First-principles data

Formula, Theory, Result
"O-to-O hopping of aluminum across Si⁴⁺ in glassy SiO₂ (model A, around site 79, ∠SiOSi = 137° and 138°)", "r2SCAN (VASP, on a learned potential's structure)", energy after the jump minus energy before 0.157 eV; hopping barrier 1.38 eV
O₂ on monolayer rhenium supported on iridium (111) at a strain of -3% and an oxygen coverage of 1/2 monolayer, PET-MAD (a learned potential), dissociation barrier of O₂ 0.00 eV; O₂ dissociative adsorption energy E_ads -7.35 eV
chemisorbed O on 1 ML Pb/Y(0001), PET-MAD (a learned potential), O adsorption energy at 1/4 ML coverage -6.94 eV; differential O adsorption energy from 1/4 to 1/2 ML -6.64 eV; differential adsorption energy of oxygen on going from 1/2 to 1 monolayer 2.30 eV; perpendicular O–substrate stretch at θ = 1/4 ML 243 cm^-1
"O hopping along Si⁰-Si²⁺-O at a rough Si(001)/SiO2 interface (entry 20: Si-Si 2.34 Å, Si-O-Si 140°) with charge +1", PET-MAD (a learned potential), energy after the jump minus energy before 5.59 eV; hopping barrier 5.85 eV
reaction in which Si(OH)(NH₂) inserts into the bond between H₃Ge and NH₂, CCSD(T) at the basis limit, binding energy of the pre-reaction complex 28.73 kJ/mol; barrier to insertion 25.24 kJ/mol; ΔE_rxn -207.02 kJ/mol
oxygen on Ir(111) at +4% strain, the mean of r2SCAN and BEEF-vdW, O adsorption energy at 1/4 ML coverage -1.99 eV; work function shift at 1/4 ML coverage 0.01 eV; perpendicular O–substrate stretch at θ = 1/4 ML 416 cm^-1; energy to exchange the top two layers with adsorbed oxygen 0.00 eV per atom
"B-on-Si defect in atomic layer 4 (site 1, next to 4 Si atoms) of the Si/amorphous Co₀.₅₀Si₀.₅₀ junction, sample 3", "r2SCAN (our DFT code, on VASP's structure)", energy of segregation from the bulk -0.213 eV; Φ_Bn shift 0.715 eV
"Ar hopping along Si⁰-Si²⁺-O at a Si(001)/SiO2 interface, model A (entry 12: Si-Si 2.33 Å, Si-O-Si 138°)", PET-MAD (a learned potential), E_f (relative to the atom in c-Si) -6.67 eV; hopping barrier 0.541 eV
"germanium jump along the O–Zn–O linkage, where zinc replaces Si⁴⁺, around site 8 in model A of the Si(111)–SiO₂ interface (Si–O–Si bond angles 131° and 117°)", "HSE06 (CP2K, on relaxed structures, mesh: 1, spin orbit: False)", E_f (relative to the atom in c-Si) -1.78 eV; hopping barrier 0.412 eV
"gallium replacing silicon at site 7, surrounded by 4 Ti, 2 Ge and 2 Si, in an amorphous Ti₀.₃₃(Si,Ge)0.67 film contacting Si₀.₅Ge₀.₅ (sample 4)", "PET-MAD (a learned potential, unrelaxed)", energy of segregation from the bulk 0.175 eV
a Σ17(410) grain boundary in W with B in hole 1, r²SCAN, grain boundary segregation energy per defect -4.64 eV; excess volume per unit area 0.355 Å; specific grain boundary resistance 0.9806 fΩ m²
the insertion of SiF2 into H3Si-F, "OrbMol (a learned potential, on PBE0 structures)", binding energy of the pre-reaction complex 14.23 kJ/mol; barrier to insertion 65.16 kJ/mol; ΔE_rxn -139.81 kJ/mol
"B-for-Ge substitution at site 3 in plane 1 of the a-Ti₀.₃₃(Si,Ge)0.67-on-Si₀.₅Ge₀.₅ contact (coordination 1 Ti + 2 Ge + 1 Si, sample 2)", "r2SCAN (our DFT code, on VASP's structure)", energy of segregation from the bulk 0.563 eV; Φ_Bn shift -0.145 eV
"Σ5(310) grain boundary in Mo with S in hole 1 and its roomy atom taken out and its tight atom taken out, in a 2-fold cell", PET-MAD (a learned potential), grain boundary segregation energy per defect -1.58 eV; excess volume per unit area 0.937 Å
"gallium dopant replacing silicon at film site 8, next to 7 Ti and 2 Si atoms, in sample 15 of an amorphous Ti₀.₅₀Si₀.₅₀ contact to silicon", r²SCAN, dopant-induced volume change 2.46 Å³; E_res after dopant removal 0.0026 eV; absolute residual volume change after dopant removal 0.16 Å³
Σ7(123) copper grain boundary with carbon segregated to both interstitial site 1 and interstitial site 2, "r2SCAN (VASP, on a learned potential's structure, mesh ang: 32)", grain boundary segregation energy per defect -0.811 eV; γ_GB -0.11 J m⁻²
a (10-13) grain boundary in Ru with O in hole 1 and O for its tight atom, PET-MAD (a learned potential), grain boundary segregation energy per defect -1.19 eV; γ_GB -1.09 J m⁻²; excess volume per unit area 0.977 Å
In_Si defect coordinated to 1 Mo and 4 Si at site 3 in plane 2 of Si/a-Mo₀.₃₃Si₀.₆₇ junction sample 1, "a tunnelling model on r2SCAN (VASP, relaxed, spin orbit: False)", log10 of the specific contact resistivity in Ω·cm² -9.07
"S for Si in plane 1 (site 3, with 4 Ti and 3 Si as neighbours) at a contact of amorphous Ti0.50Si0.50 on Si, sample 26", "r2SCAN (VASP, relaxed)", energy of segregation from the bulk -2.73 eV; Φ_Bn shift 0.114 eV; dopant-induced volume change 5.48 Å³
"Al for Si in the film (site 7, with 6 Ti and 2 Si as neighbours) at a contact of amorphous Ti0.50Si0.50 on Si, sample 1", HSE06 + SOC, energy of segregation from the bulk -1.10 eV; Φ_Bn shift -0.0222 eV
Rh Σ19(331) grain boundary co-doped with H in interstitial position 2 and Cl on the roomy Rh site, "PET-MAD (a learned potential, grain ang: 16, relaxed ang: 12)", grain boundary segregation energy per defect -1.14 eV; excess volume per unit area 1.34 Å
"Sn_Si defect with 1 Ge and 3 Si in its coordination shell at site 1 in plane 3 of the Si₀.₅Ge₀.₅/a-Ti₀.₅₀(Si,Ge)0.50 junction (wide sample 10)", "a tunnelling model on r2SCAN (VASP, relaxed)", log10 of the specific contact resistivity in Ω·cm² -8.80
"Sb in a void on the film side of the a-Zr₀.₅₀Si₀.₅₀/Si interface (sample 2, site 2, coordinated by 4 Zr and 5 Si)", "r2SCAN (VASP, relaxed)", energy of segregation from the bulk -1.14 eV; Φ_Bn shift -0.00393 eV; dopant-induced volume change 19.5 Å³
"Pt migration in the +1 charge state along Si⁴⁺-O-Si⁴⁺ in amorphous SiO₂ (model A, across site 24, Si-O-Si angle 137°)", PET-MAD (a learned potential), energy after the jump minus energy before -0.158 eV; hopping barrier 0.692 eV
"lithium transfer across the O–Si(IV)–O unit at the Si(001)/SiO₂ boundary (model A, site 4, 126° and 162° Si–O–Si linkages)", PET-MAD (a learned potential), E_f (relative to the atom in c-Si) -1.74 eV; hopping barrier 0.834 eV
O/Al(111) (ε = -2%), "r2SCAN (VASP, free layers: 2, k points: 12, layers: 4)", O adsorption energy at 1/4 ML coverage -4.53 eV; differential O adsorption energy from 1/4 to 1/2 ML -4.75 eV; work function shift at 1/4 ML coverage -0.15 eV; perpendicular O–substrate stretch at θ = 1/4 ML 418 cm^-1
"Se for Si in plane 1 (site 4, with 3 Ti and 2 Si as neighbours) at a contact of amorphous Ti0.50Si0.50 on Si, wide sample 4", "PET-MAD (a learned potential, unrelaxed)", energy of segregation from the bulk -1.74 eV
O₂ on a Rh monolayer on Ru(0001) with 1/2 ML of preadsorbed O, "r2SCAN (our DFT code, free layers: 2, layers: 4)", dissociation barrier of O₂ 0.35 eV; O₂ dissociative adsorption energy E_ads -1.60 eV; WF before O₂ adsorption 6.20 eV
"O migration along Si²⁺–NH–Si⁴⁺ (NH substituting for O) at the Si(001)/SiO₂ interface under +3.0% strain (model B, across 22, ∠Si–O–Si = 151°)", "r2SCAN (VASP, on a learned potential's structure)", E_f (relative to the atom in c-Si) 2.28 eV; hopping barrier 1.78 eV
"As for Si in the film (site 8, with 7 Ti and 1 Si as neighbours) at a contact of amorphous Ti0.50Si0.50 on Si, sample 1", HSE06 + SOC, energy of segregation from the bulk -1.24 eV; Φ_Bn shift -0.0153 eV
"phosphorus replacing silicon at site 3, surrounded by 3 Ti, 1 Ge and 2 Si, in an amorphous Ti₀.₅₀(Si,Ge)0.50 film contacting Si₀.₅Ge₀.₅ (sample 17)", "r2SCAN (VASP, relaxed)", energy of segregation from the bulk -0.919 eV; Φ_Bn shift -0.0118 eV; dopant-induced volume change -2.34 Å³
"atomic jump of Ge along Si¹⁺→O→Si⁴⁺ at the SiO₂/Si(110) interface (structure D, crossing no. 11, θ(Si–O–Si) = 130°)", HSE06, E_f (relative to the atom in c-Si) 3.53 eV; hopping barrier 0.759 eV